Calculated properties

BaNi3As2 in C2/m by DFT (r2SCAN) => single-crystal elastic constant C11 123 GPa, single-crystal elastic constant C12 16.9 GPa, single-crystal elastic constant C13 73.3 GPa, single-crystal elastic constant C22 134 GPa, single-crystal elastic constant C23 70.6 GPa, single-crystal elastic constant C33 102 GPa
Ba2Rh2Sb in C2/c by r²SCAN+rVV10 => single-crystal elastic constant C11 92.0 GPa, single-crystal elastic constant C12 46.6 GPa, single-crystal elastic constant C13 49.3 GPa, single-crystal elastic constant C22 89.3 GPa, single-crystal elastic constant C23 47.9 GPa, single-crystal elastic constant C33 108 GPa
Mg2TiAu3 in P4/mmm by DFT (r2SCAN) => single-crystal elastic constant C11 138 GPa, single-crystal elastic constant C12 85.4 GPa, single-crystal elastic constant C13 95.1 GPa, single-crystal elastic constant C33 131 GPa, single-crystal elastic constant C44 65.8 GPa, single-crystal elastic constant C66 52.0 GPa
Sr6Sn2NS in Fm-3m by r²SCAN+rVV10 => single-crystal elastic constant C11 84.8 GPa, single-crystal elastic constant C12 20.5 GPa, single-crystal elastic constant C44 24.5 GPa